Calculations on BaLiAs [P-6m2, No. 187] (-2.4% biaxial strain in the (0001) plane) with hybrid DFT (HSE06) yield a calculated bandgap energy of 1.1 eV.

With DFT (PBE), we obtain for HfGeO4 [Pmn21] (+1.6% biaxial strain in the (001) plane) a calculated bandgap energy of 3.9 eV.